At the PBEsol+U level, TiVO₄ (Cmmm) (-0.5% biaxial strain in the (010) plane) shows a largest spin moment on one atom of 1.024 μB.

According to r²SCAN, Co₂PdNiP₂ (P-62m) has a calculated band gap of 0.00 eV.